{"compound": "V3SbF12", "space_group": "Im-3m", "method": "PBE+U", "maximum local spin moment [Bohr magnetons]": 1.900}
{"compound": "KCrO2F", "space_group": "P21/m", "method": "DFT-r2SCAN", "maximum local spin moment [Bohr magnetons]": 2.070}
{"compound": "rock salt manganese monoxide", "expt.": "ordered moment = 4.892 μB (for Mn, bulk)", "method": "DFT-PBE", "remark": "not the ground state; doubtful", "maximum local spin moment [Bohr magnetons]": 4.061}
{"compound": "Li3Co2NiO6", "space_group": "C2/m", "system": "+1.6% biaxial strain in the (001) plane, other dimensions held", "method": "DFT-r2SCAN", "maximum local spin moment [Bohr magnetons]": 1.039}